Ti [P6$_3$/mmc], Ga replacing Ti at the I$_2$ fault, (0001) plane,
functional: r²SCAN
remark: this method probably overstates the magnetism
magnetic moment of the gallium atom on the lattice site closest to the fault: 0.00 μB